Computed values

When the reaction NiCp2(g) + 3 SiH2I2(g) → NiSi2(s) + 2 CpH(g) + SiI2(g) + 4 HI(g) is calculated with RPBE//rev-vdW-DF2 (remark: this method missed its lab check, putting depositions too far uphill), the electronic reaction energy is 1.74 eV, the reaction free energy with each gas at 1 bar (200 °C) is -0.19 eV, the reaction free energy with each gas at 1 bar (300 °C) is -0.57 eV and the reaction free energy with each gas at 1 bar (400 °C) is -0.95 eV.
We ran ωB97M-V//r²SCAN+rVV10 on the reaction Ru(dmbd)(CO)3 → Ru(dmbd)(CO)2* + CO (Ru(dmbd)(CO)3 = tricarbonyl(2,3-dimethylbutadiene)ruthenium) at a full inhibitor layer of (dimethylamino)trimethylsilane (bound by SiMe3(NMe2) + H* → SiC3H9* + C2H7N; 2.8 per nm²), less one molecule per cell, on a-SiO2 with a surface OH coverage of 4.1 per nm² (cell footprint 1.45 nm²) (remark: not checked against measurements; a spectator ligand has slipped on or left its metal; one patch of a glass that a learned potential made; the slab has a lower form) and found that its reaction energy (from the separated reactants to the separated products) is 1.64 eV.
When the gas-phase reaction GaH3(PH3) → GaH3 + PH3 is calculated with ωB97M-V//PBE0-D3(BJ) (remark: this method missed its lab check), the bond dissociation enthalpy at 298 K is 44.3 kJ/mol, the Gibbs energy of reaction at 298 K and 1 bar is 8 kJ/mol, the Gibbs energy of reaction at 500 K and 1 bar is -16 kJ/mol and the Gibbs energy of reaction at 700 K and 1 bar is -40 kJ/mol.
We ran r²SCAN+rVV10 on a freestanding ZrO2 membrane with (111) faces and 5 cation layers, derived from the polar oIII polymorph (Pca2_1) (polar c direction, ε_∥ = +1.5% (biaxial), each 47 Å² cell carrying 1 extra OH⁻ on its positive surface and 1 extra H⁺ on its negative surface) (remark: not checked against measurements) and found that its mean bond length of OH bound to 2 cations (at the polarization's negative face) is 2.23 Å and its mean Bader charge of OH bound to 2 cations (at the polarization's negative face) is -0.72 e.
When interstitial H in zinc-blende GaAs (F-43m) (charge -1) is calculated with r2SCAN meta-GGA (remark: such values missed their lab check; one k-point can split like atoms by about 0.3 eV), the initial-state As 3d binding-energy shift from the perfect crystal (mean over 3 atoms 2.9 Å from the defect's centre, the lower in value of 2 sorts there) is -0.39 eV, the initial-state As 3d binding-energy shift from the perfect crystal (mean over 3 atoms 2.9 Å from the defect's centre, the higher in value of 2 sorts there) is -0.23 eV and the initial-state As 3d binding-energy shift from the perfect crystal (one atom 4.6 Å from the defect's centre) is -0.64 eV.
When Ga substituting for Zr (Ga_Zr) in tetragonal zirconium silicate (No. 141) is calculated with r²SCAN with HSE06 band edges (remark: the carriers may be the host's own; a charge may not be stable; the host's gap may be too narrow; the carriers probably lie mostly on the host's atoms; this method missed its lab check), the transition level above valence band (-1/-2) is 6.15 eV and the transition level below conduction band (-1/-2) is 0.30 eV.
We ran r²SCAN on r²SCAN+rVV10 geometries on an O atom (in Cl2MoO; bonded to Mo, and to Si of the surface) of reacted MoOCl4 (split into Cl2MoO (on Si) and 2 × Cl (on Si)) on bare Si(100) slab with p(2×2) dimer buckling (coverage 0.85 × 10¹⁴ cm⁻²) (remark: other products may be lower) and found that its Bader charge of O (ground state) is -1.26 e.
We ran optB88-vdW//r²SCAN+rVV10 on the reaction [C4H9S]* + MoO2Cl2 → Cl* + [C4H9S]MoO2Cl at a full inhibitor layer of butanethiol (bound by BuSH → C4H9S* + H*; 5.1 per nm²) on bare C54-TiSi2(001) (1.57 nm² cell) (remark: not checked against measurements; from a constrained structure, not a true saddle; the slab has a lower form; the true top may be higher) and found that its transition-state energy (relative to the separated reactants) is 0.24 eV and its activation barrier (from the adsorbed state) is 1.00 eV.